Calculated properties

Calculations on N on O's site next to interstitial H in monoclinic ZrO2 [P21/c] (charge +2, on the O site with 3 Zr at 2.05 to 2.16 Å, atom: Zr with 6 O at 2.10 to 2.23 Å and 1 N at 2.30 Å, 2.3 Å from the defect) with r2SCAN ΔSCF (remark: such values missed their lab check, which had only other elements) yield a binding-energy shift of the Zr 3d photoemission peak from its position in the defect-free material of 0.29 eV, an initial-state Zr 3d binding-energy shift with respect to the pristine crystal of 0.32 eV and a final-state contribution to the Zr 3d core-level shift relative to the perfect crystal of -0.03 eV.

Calculations on the Cu impurity on the (110) surface of tungsten [Im-3m] ((5 4 -1) vicinal slab, no reconstruction, steps ∥ [1-11], terraces 11.6 Å across, 1 Cu/8.2 Å of step, Cu-for-W substitution in the surface layer at the step foot) with DFT-PBEsol (remark: converged only to about 0.04 eV) yield a work function minus that of the bare surface of -0.02 eV.

With ωB97X-D3(BJ), we obtain for the oxidative addition Pt(CH3)2(g) + H2O(g) → PtH(CH3)2(OH)(g) an O···H separation in the product after cleavage of this bond of 3.34 angstrom, a MBO of the broken O–H bond in the product of 0.07, a r(Pt–O) for the bond formed in the product of 1.96 angstrom, a MBO of the newly formed Pt–O bond in the product of 0.75, a r(Pt–H) for the bond formed in the product of 1.53 angstrom and a MBO of the newly formed Pt–H bond in the product of 0.84.

Calculations on the reaction H2O(g) → OH* + H* (dissociative adsorption; OH goes to the In atom and H to the P atom) at two top atoms that surface each other across a trough (bare In and bare P) on bare InP(110) (computational cell spanning 1.47 nm^2) with rev-vdW-DF2//r2SCAN+rVV10 (remark: not checked against measurements) yield a reactant adsorption energy (negative if bound) of -0.85 eV and a final-state energy referenced to the separated reactants of -0.18 eV.

With DFT-r2SCAN, we obtain for an O atom (of a hydroxyl; neighbours Ga at 1.88 Å (which has 4 O), In at 2.14 Å (5 O); H at 1.002 Å; 1.0 Å from the defect) at interstitial H (charge -1; as a hydroxyl; nearest metals Ga at 2.4 Å, Zn at 2.7 Å, In at 2.7 Å, In at 2.9 Å and Ga at 2.9 Å) in underdense amorphous InGaZnO4 of density 4.75 g/cm³ (remark: such values missed their lab check; a learned potential made the glass; it may ionize in a larger cell; metals trap two of the electrons, and in HSE06 such forms are almost never as stable as charge +1) an oxygen-17 quadrupolar coupling C_Q of 6.56 MHz and an EFG tensor asymmetry of 0.31.

With PBEsol on r2SCAN+rVV10 geometries, we obtain for the TaN/Zn0.67Mg0.33O/TaN stack in short circuit ((0001)-oriented wurtzite film, Ta-terminated (111) electrodes) (8-cation-layer film, minority cations ordered in zigzag chains, rocksalt TaN electrodes strained to the film lattice, monodomain) (remark: the same calculation in r2SCAN+rVV10 missed its lab check; an interface reacted; carriers spilled into the film in r2SCAN+rVV10, so barriers and fields reflect a pinned band edge, not the interface; includes any change in the interface's bonding) a change in electron Schottky barrier height on polarization reversal (P away from minus toward the electrode) of 0.42 eV.

With r2SCAN with HSE06 band edges + a hydrogenic model with r2SCAN's band mass, we obtain for Si_i in tetragonal germanium oxide (remark: a lower state may be missing; the host's gap may be too narrow; the carriers probably lie mostly on the host's atoms) a (2+/+) CTL above the VBM of 3.67 eV and a (2+/+) CTL below the CBM of 0.09 eV.

With RPBE at r2SCAN's lattice, we obtain for C_i in low quartz (silicon dioxide) (charge -2, C1 symmetry, atom: the defect's C, with 1 O and 2 Si as neighbours) an Einstein wavenumber ν̃_E in the stiffest direction with the remaining atoms held fixed of 992 cm-1.

Calculations on H_i-Ta_Hf in m-hafnium dioxide (charge 0, C1 symmetry, local vibrational mode: the 2nd highest of 3) with DFT-r2SCAN yield an ω_harm of 1284 cm-1 and a wavenumber ν̃ in the harmonic approximation for ²H on the defect's H site of 935 cm-1.

Calculations on the Σ13 (510)[001] symmetric tilt grain boundary in diamond-cubic Si with DFT-PBEsol (remark: not checked against measurements; a lower structure may exist) yield a separation energy of 2.68 J/m².

With harmonic transition-state theory on rev-vdW-DF2, we obtain for the reaction CHCCHCHC* → CCHCHC* + CH* on Mo/Si-terminated tetragonal MoSi2(110) (remark: this method missed its lab check on barriers) a log10 of the forward rate constant in s⁻¹ at 200 °C of -0.4, a log10 of the forward rate constant in s⁻¹ at 300 °C of 2.0, a log10 of the forward rate constant in s⁻¹ at 400 °C of 3.7 and a log10 of the reverse rate constant in s⁻¹ at 300 °C, per site at unit coverages of -3.5.

Calculations on the reaction Mo(C6H6)2 → C12H11Mo* + H* (by C-H scission) at a full inhibitor layer of butanethiol (bound by BuSH → C4H9S* + ½ H2; 5.9 per nm²) on bare Mo(110) (1.54 nm² cell, gas at 10 Pa) with transition-state theory on r2SCAN+rVV10 (remark: not checked against measurements; a structure isn't fully relaxed; from a constrained structure, not a true saddle; the final products' energy is unknown; the inhibitors move aside, over an unknown barrier; with estimated vibrations) yield a log10 of the net turnover frequency in s⁻¹ at 150 °C, neglecting competing reactions of -73.9, a log10 of the net turnover frequency in s⁻¹ at 250 °C, neglecting competing reactions of -59.9 and a log10 of the net turnover frequency in s⁻¹ at 350 °C, neglecting competing reactions of -50.4.

Calculations on Ta_Ge in zinc-blende Ge0.5Si0.5 [F-43m] (ordered cell, defect charge -1, 2S = 2) with DFT-HSE06 (remark: from a small supercell, whose images affect the defect strongly) yield a diagonal element of the isotropic on-site force-constant matrix of Ta of 16.0 eV/Å².

With r2SCAN+rVV10, we obtain for Ti-doped monoclinic ZrO2 (P21/c) with 6.25% of cation sites substituted (epitaxially strained to the (111) plane of the polar phase at -1% biaxial strain, in its own lowest-energy orientation, single Zr30Ti2O64 SQS) (remark: the monoclinic phase is strongly distorted) a mean q_B(Ti) of 2.36 e, a mean q_B(Zr) of 2.69 e and a mean q_B(O) of -1.33 e.

Calculations on the gas-phase reaction GeEt4 + HF → GeEt3F + C2H6 with ωB97M-V//PBE0-D3(BJ) (remark: not checked against measurements; the barrier from the reactants' complex may be much higher) yield an enthalpy of activation at 298 K (one step, relative to separated reactants) of 140.3 kJ mol⁻¹, a ΔG‡ (298 K, 1 bar), one step, relative to separated reactants of 181 kJ mol⁻¹, a ΔG‡ (500 K, 1 bar), one step, relative to separated reactants of 208 kJ mol⁻¹ and a ΔG‡ (700 K, 1 bar), one step, relative to separated reactants of 235 kJ mol⁻¹.

Calculations on the Ru(TMM)(CO)3/CH3CH2I/H2 ABC-type thermal ALD process for Ru on Ru(0001) (doses: 10 Pa for 2 s then 100 Pa for 10 s then 100 Pa for 10 s, with 5 s purges, tmm: trimethylenemethane) with a mean-field microkinetic model on r2SCAN+rVV10//rev-vdW-DF2 (worse than guessing on published processes) (remark: this model missed its lab check; the model has no sink for the precursor's carbon, so any that stays limits growth; no growth of Ru; that may be false, as this functional puts deposition too far uphill; a gap in growth may be false, as a full layer can jam in the model) yield a net Ru loading per cycle at T = 200 °C of 0.029 atoms/nm².

With DFT-HSE06, we obtain for Cr_W in 2H-tungsten diselenide (remark: this method missed its lab check on levels) a zero-phonon line energy E_ZPL for capture of a hole by the defect with charge -1 of 0.96 eV, a Franck–Condon shift for hole capture at charge -1 of 0.10 eV, an average phonon energy ⟨ħω⟩ for hole trapping at a defect of charge -1 of 19 meV, a S (Huang–Rhys, lower bound) for h⁺ capture at q = -1 of 5.4, a ΔE_b (classical, nonradiative hole capture, q = -1) of 1.76 eV and an emission peak energy for radiative hole capture in charge state -1 of 0.86 eV.

Calculations on the aqueous cleavage of the Si-N bond of SiF3-NHSiH3 (a cluster model of silicon nitride) by NH2OH (by its O) (microsolvated by 3 extra waters, 1 mol/L etchant, associative route) with DLPNO-CCSD(T)/CBS//B3LYP-D4 plus ωB97M-V/SMD solvation (remark: this method missed its lab check; no saddle was found, so a constrained structure stands in for it) yield a Gibbs energy of activation Δ‡G for TS1 measured from the isolated reactants (formation of the Si-O bond, 25 °C) of 29.2 kJ mol⁻¹.

Calculations on an In atom (neighbours O at 2.05, 2.06, 2.08 and 2.11 Å; nearest metal Zn at 3.10 Å; 3.49 Å from the defect) at interstitial H (charge +1; as a hydroxyl; nearest metals Zn at 2.5 Å, In at 2.7 Å, Zn at 2.8 Å, Ga at 3.0 Å and Zn at 3.0 Å) in amorphous indium gallium zinc oxide with an atomic ratio of In:Ga:Zn = 1:3:2 with HSE06 on r2SCAN geometries (remark: such values missed their lab check, which had only other elements; a learned potential made the glass) yield a ¹¹⁵In quadrupole coupling C_Q (eQV_zz/h) of 304 MHz and an EFG tensor asymmetry of 0.19.

Calculations on gaseous BH(NH2)2⁺ (doublet, cation of: diaminoborane) with ωB97X-D3(BJ) yield a zero-point energy of 1.798 eV, a lowest harmonic vibrational wavenumber of 374 cm-1 and a highest harmonic vibrational frequency of 3612 cm-1.

Calculations on an O atom (bonded to 4 In and 1 Ga; to 3 In and 1 Ga without the defect; 3.37 Å from the defect) at interstitial H (charge -1; as H on metal; nearest metals Zn at 1.6 Å, In at 2.0 Å, Zn at 3.0 Å, Ga at 3.1 Å and Zn at 3.2 Å) in amorphous indium gallium zinc oxide with an atomic ratio of In:Ga:Zn = 5:1:6 with HSE06 on r2SCAN geometries (remark: such values missed their lab check; a learned potential made the glass; usually not the lowest form at this charge) yield an oxygen-17 quadrupolar coupling C_Q of 3.21 MHz.

Calculations on an In atom (neighbours O at 2.07, 2.09, 2.18 and 2.31 Å; H at 1.91 Å; nearest metal In at 3.33 Å; 1.91 Å from the defect) at interstitial H (charge -1; as H on metal; nearest metals In at 1.9 Å, In at 2.0 Å, Ga at 2.8 Å, In at 3.0 Å and In at 3.1 Å) in amorphous indium gallium zinc oxide with an atomic ratio of In:Ga:Zn = 4:1:1 with DFT-r2SCAN (remark: not checked against measurements; a learned potential made the glass; usually not the lowest form at this charge; without the cell's charged background, about 0.2 eV higher per unit of positive charge; with the core hole its sign may differ) yield an initial-state In 1s binding energy relative to the average for indium in the defect-free film of -0.06 eV and an In 1s binding energy shift in the initial-state approximation, relative to the same atom without the defect of -0.28 eV.

Calculations on H_i in rutile titania [P42/mnm] with r2SCAN with HSE06 band edges + a polaron self-interaction correction (remark: not checked against measurements) yield a zero-phonon line energy E_ZPL for capture of a hole by the defect with charge 0 of 3.21 eV, a Franck–Condon shift for hole capture at charge 0 of 0.66 eV, an average phonon energy ⟨ħω⟩ for hole trapping at a defect of charge 0 of 83 meV, a S (Huang–Rhys, lower bound) for h⁺ capture at q = 0 of 8.0, a ΔE_b (classical, nonradiative hole capture, q = 0) of 2.46 eV and a photoluminescence linewidth at 300 K for recombination of a valence-band hole with the defect in charge state 0 of 0.58 eV.

Calculations on CHCHCO* → C2H2* + CO* on Rh(211) with harmonic transition-state theory on r2SCAN+rVV10//rev-vdW-DF2 (remark: the same calculation in rev-vdW-DF2 missed its lab check on barriers; the slab's lower magnetic state isn't used) yield a log10 of the forward rate constant in s⁻¹ at 200 °C of 9.2, a log10 of the forward rate constant in s⁻¹ at 300 °C of 9.9, a log10 of the forward rate constant in s⁻¹ at 400 °C of 10.5 and a log10 of the reverse rate constant in s⁻¹ at 300 °C, per site at unit coverages of -1.0.

Calculations on a free-standing (0001) film of 4 cation layers cut from hexagonal (P-3m1) La2O3 (indexed with a = 3.9 Å, b = 3.9 Å, c = 6.1 Å, slab cell relaxed in plane, per-area values normalized to the as-cut area, no adsorbates) with PBEsol on r2SCAN+rVV10 geometries (remark: not checked against measurements) yield a surface energy σ (mean of both faces) of 0.7 J/m², an energy relative to the bulk hexagonal (P-3m1) phase of 293.3 meV per cation and an absolute vacuum-level difference between the two surfaces of 0.01 eV.

Calculations on the reaction [C3H6Cl2Si]H* + RuO4 → [C3H6Cl2Si]ORuO2(OH)* at a full inhibitor layer of trichloro(propyl)silane (bound by Si(nPr)Cl3 + H* → SiC3H7Cl2* + HCl; 2.6 per nm²), less one molecule per cell, on amorphous Si3N4 with 4.3 NH2 and 4.3 NH per nm² (1.16 nm² cell) with r2SCAN+rVV10 (remark: not checked against measurements; from a constrained structure, not a true saddle; its edge-sharing tetrahedra may be unusually reactive; one patch of a glass that a learned potential made; the slab has a lower form) yield a transition-state energy relative to the separated reactants of 0.09 eV and a surface reaction barrier starting from the adsorbed state of 0.70 eV.

Calculations on the ligand transfer F* + Si(CH3)3(NMe2) → NMe2* + SiF(CH3)3, which hands NMe2 to a top In atom (originally bonded to 3 O and 3 F) on fluorinated bixbyite In2O3(111) with 3.4 F/nm² (in-plane supercell area: 1.78 nm2) with rev-vdW-DF2//r2SCAN+rVV10 (remark: not checked against measurements; the product has a lower form) yield a ΔE_r from isolated reactants to desorbed products of 0.17 eV.

With optB88-vdW on rev-vdW-DF2 geometries, we obtain for an ordered monolayer of the phosphonic acid C2H7O3P (R-PO(OH)2 → RPO3H* + ½ H2, R = ethyl) on pristine (100) face of TiN (Γ = 3.2 molecules nm⁻², 2/cell) (remark: not checked against measurements; noisy by about 0.05 eV) a substrate workfunction (WF) before SAM deposition of 3.19 eV.

Calculations on Cp/Si-terminated Mo3Si(110) (periodic surface cell of 1.35 square nanometres) with rev-vdW-DF2 yield a Φ at 3.0 adsorbates per nm² of 4.09 eV, a q_Bader per adsorbate (average, 3.0 nm⁻²) of -0.55 e, a Φ at 3.7 adsorbates per nm² of 3.99 eV, a q_Bader per adsorbate (average, 3.7 nm⁻²) of -0.91 e, a Φ at 4.4 adsorbates per nm² of 3.88 eV and a q_Bader per adsorbate (average, 4.4 nm⁻²) of -0.86 e.

Calculations on ZB AlN containing 25% gadolinium (cation basis) (σ = 0, single SQS configuration, Al36Gd12N48) with DFT (LDA) (remark: not checked against measurements) yield an E − E_wz of 104.2 meV per formula unit.

Calculations on Zr substituting for Ni at the Σ3 (111)[1-10] symmetric tilt grain boundary in NiAl with the CsCl structure (1 solute atom per 0.57 nm²) with DFT-PBEsol (remark: not checked against measurements) yield a minimum segregation energy over all sites, relative to a substitutional site in bulk NiAl (negative if bound) of -0.82 eV.

With DD-PBE0, we obtain for an O vacancy binding two H atoms in amorphous In-Zn-O (In:Zn = 5:1) (site-averaged value) (remark: a learned potential made the glass; not checked against measurements) a (2+/0) CTL below the CBM of -0.93 eV and a CTL (+2/0) depth from the CBM, including any downhill hop at each charge of -0.81 eV.